When arsenic replacing bismuth in rhombohedral bismuth(III) selenide (R-3m, No. 166) is calculated with DD-RSH-CAM, the minimum As–Se interatomic distance in charge state 0 is 2.49 Å and the magnitude of the As displacement from its lattice site for defect charge 0 is 0.09 Å.